[r2SCAN+U+rVV10] triclinic Fe2(C2O4)(HPO4)2·2H2O (P-1, #2): average Bader volume per Fe atom = 7.6 Å^3, average Bader volume per H atom = 1.6 Å^3, average Bader volume per C atom = 4.5 Å^3, average Bader volume per P atom = 2.8 Å^3, average Bader volume per O atom = 15.8 Å^3
[r2SCAN meta-GGA] hexagonal intermetallic La6PdAl2 (P-62m, #189): average Bader volume per La atom = 29.2 Å^3, average Bader volume per Pd atom = 29.8 Å^3, average Bader volume per Al atom = 34.7 Å^3
[r2SCAN+rVV10] orthorhombic rubidium niobium sulfide Rb3NbS4 (Pnma, #62): average Bader volume per Rb atom = 28.6 Å^3, average Bader volume per Nb atom = 14.3 Å^3, average Bader volume per S atom = 37.8 Å^3
[r2SCAN+rVV10] CaYRh (I4mm): average Bader volume per Ca atom = 16.8 Å^3, average Bader volume per Y atom = 26.1 Å^3, average Bader volume per Rh atom = 34.2 Å^3
[r2SCAN meta-GGA] triclinic intermetallic Fe2RhIr6 (P-1, #2): average Bader volume per Fe atom = 9.4 Å^3, average Bader volume per Rh atom = 13.3 Å^3, average Bader volume per Ir atom = 15.3 Å^3
[r2SCAN+rVV10] orthorhombic thallium lanthanum copper selenide TlLa2CuSe4 (Cmcm, #63): average Bader volume per Tl atom = 31.2 Å^3, average Bader volume per La atom = 21.8 Å^3, average Bader volume per Cu atom = 15.3 Å^3, average Bader volume per Se atom = 34.1 Å^3
[r2SCAN meta-GGA] Mg14AgAl (P4/mmm): average Bader volume per Mg atom = 16.6 Å^3, average Bader volume per Ag atom = 53.0 Å^3, average Bader volume per Al atom = 58.3 Å^3
[r2SCAN meta-GGA] cubic intermetallic ZrRhIrAl (F-43m, #216): average Bader volume per Zr atom = 11.7 Å^3, average Bader volume per Rh atom = 19.7 Å^3, average Bader volume per Ir atom = 24.6 Å^3, average Bader volume per Al atom = 6.9 Å^3
[r2SCAN+rVV10] Ac3NCl6 (P-1): average Bader volume per Ac atom = 23.8 Å^3, average Bader volume per N atom = 17.6 Å^3, average Bader volume per Cl atom = 31.4 Å^3
[r2SCAN meta-GGA] hexagonal lanthanum platinum boride La3Pt13B2 (P6/mmm, #191): average Bader volume per La atom = 19.8 Å^3, average Bader volume per Pt atom = 18.6 Å^3, average Bader volume per B atom = 6.4 Å^3
[r2SCAN meta-GGA] cubic intermetallic La2AgGa (Fm-3m, #225): average Bader volume per La atom = 25.0 Å^3, average Bader volume per Ag atom = 28.9 Å^3, average Bader volume per Ga atom = 31.3 Å^3
[r2SCAN+rVV10] Cs2RbAg3Sb2 (R-3m): average Bader volume per Cs atom = 37.4 Å^3, average Bader volume per Rb atom = 33.5 Å^3, average Bader volume per Ag atom = 28.8 Å^3, average Bader volume per Sb atom = 44.9 Å^3
[r2SCAN meta-GGA] tetragonal intermetallic Mg2ZrAg3 (P4/mmm, #123): average Bader volume per Mg atom = 6.3 Å^3, average Bader volume per Zr atom = 16.8 Å^3, average Bader volume per Ag atom = 27.6 Å^3
[r2SCAN meta-GGA] monoclinic intermetallic La3Cu2Ag4 (C2/m, #12): average Bader volume per La atom = 23.4 Å^3, average Bader volume per Cu atom = 20.4 Å^3, average Bader volume per Ag atom = 25.2 Å^3
[r2SCAN meta-GGA] monoclinic Sr3UO2(TeO3)4 (C2/c, #15): average Bader volume per Sr atom = 17.0 Å^3, average Bader volume per U atom = 14.9 Å^3, average Bader volume per Te atom = 21.6 Å^3, average Bader volume per O atom = 16.7 Å^3
[r2SCAN+rVV10] SrAu2Se2 (I41/amd): average Bader volume per Sr atom = 19.3 Å^3, average Bader volume per Au atom = 27.0 Å^3, average Bader volume per Se atom = 28.7 Å^3
[r2SCAN+U+rVV10] monoclinic iron uranium chloride FeUCl6 (C2/m, #12): average Bader volume per Fe atom = 10.8 Å^3, average Bader volume per U atom = 18.8 Å^3, average Bader volume per Cl atom = 29.6 Å^3
[r2SCAN meta-GGA] monoclinic intermetallic Ag2GaAl (C2/c, #15): average Bader volume per Ag atom = 18.8 Å^3, average Bader volume per Ga atom = 16.8 Å^3, average Bader volume per Al atom = 12.2 Å^3
[r2SCAN meta-GGA] SrSnO3 (R-3c): average Bader volume per Sr atom = 16.1 Å^3, average Bader volume per Sn atom = 9.5 Å^3, average Bader volume per O atom = 13.6 Å^3
[r2SCAN meta-GGA] tetragonal intermetallic Zr4Au3 (I4/mmm, #139): average Bader volume per Zr atom = 17.4 Å^3, average Bader volume per Au atom = 23.7 Å^3
[r2SCAN meta-GGA] antiperovskite Mn3AgN (Pm-3m): average Bader volume per Mn atom = 11.3 Å^3, average Bader volume per Ag atom = 20.9 Å^3, average Bader volume per N atom = 10.2 Å^3
[r2SCAN+U+rVV10] cubic thallium vanadium bromide Tl6VBr8 (Fm-3m, #225): average Bader volume per Tl atom = 32.9 Å^3, average Bader volume per V atom = 12.9 Å^3, average Bader volume per Br atom = 37.1 Å^3
[r2SCAN meta-GGA] orthorhombic intermetallic YTiFe10 (Pmmm, #47): average Bader volume per Y atom = 14.7 Å^3, average Bader volume per Ti atom = 12.0 Å^3, average Bader volume per Fe atom = 14.3 Å^3
[r2SCAN meta-GGA] Pr2Mo4O15 (P-1): average Bader volume per Pr atom = 17.3 Å^3, average Bader volume per Mo atom = 10.4 Å^3, average Bader volume per O atom = 16.4 Å^3